{"compound": "SnSiTe₃", "space_group": "P3̄1m", "system": "-1.5% equibiaxial strain in (0001)", "method": "rev-vdW-DF2", "density of states within about 0.2 eV of the Fermi level [states/eV per atom]": 0.389, "energy relative to the unstrained cell [meV/atom]": 3.012, "mean in-plane stress, positive in tension [GPa]": -1.025}
{"compound": "Si2Se3", "space_group": "P-31m", "system": "on the lattice of Si2Te3", "method": "LAK", "density of states within about 0.2 eV of the Fermi level [states/eV per atom]": 0.510}
{"compound": "Ta₄SnC₂S", "space_group": "P6̄m2", "method": "r²SCAN", "density of states within about 0.2 eV of the Fermi level [states/eV per atom]": 0.367}
{"compound": "Nb₂Mo₅", "space_group": "I4/mmm", "system": "uniaxial strain ∥ [110]: +1.6%", "method": "r²SCAN+SOC", "density of states within about 0.2 eV of the Fermi level [states/eV per atom]": 0.505}
{"compound": "Zr₂Ag₂Tl₃Sn", "space_group": "Fmmm", "method": "GGA-PBEsol", "density of states within about 0.2 eV of the Fermi level [states/eV per atom]": 0.405, "shear modulus (Hill average) [GPa]": 41.44, "Young's modulus (Hill average) [GPa]": 108.7, "Poisson's ratio (Hill average)": 0.312, "longitudinal speed of sound in a polycrystal [km/s]": 3.682, "transverse speed of sound in a polycrystal [km/s]": 1.926}
{"compound": "BaAgSn₆", "space_group": "P4/mmm", "method": "WC", "density of states within about 0.2 eV of the Fermi level [states/eV per atom]": 0.435}
{"compound": "UAl2", "space_group": "Fd-3m", "method": "GGA-PBEsol", "density of states within about 0.2 eV of the Fermi level [states/eV per atom]": 1.769, "spin polarisation near the Fermi level [%]": 32.94, "largest spin moment on one atom [μB]": 1.899}
{"compound": "Rb₂BaPtO₄", "space_group": "I4̄m2", "method": "r²SCAN+rVV10", "remark": "doubtful: a missing or small moment may come from starting with too little spin, or none", "density of states within about 0.2 eV of the Fermi level [states/eV per atom]": 1.388}
{"compound": "Au₄Zn₂Al", "space_group": "I4/mmm", "system": "+0.8% equibiaxial strain in (001)", "method": "SCAN+rVV10", "density of states within about 0.2 eV of the Fermi level [states/eV per atom]": 0.282}
{"compound": "La₂Pd₂Ag", "space_group": "Cmmm", "system": "-2% equibiaxial strain in (001)", "method": "r²SCAN-L", "density of states within about 0.2 eV of the Fermi level [states/eV per atom]": 0.716}
{"compound": "TaCo₃", "space_group": "P6₃/mmc", "method": "BEEF-vdW", "density of states within about 0.2 eV of the Fermi level [states/eV per atom]": 1.017, "energy relative to the R-3m structure [meV/atom]": 7.87}
{"compound": "RbCuGaF₆", "space_group": "P312", "method": "rSCAN", "remark": "doubtful: the average over energy may be far from the value at the Fermi level itself, and can even change the other way", "density of states within about 0.2 eV of the Fermi level [states/eV per atom]": 0.595}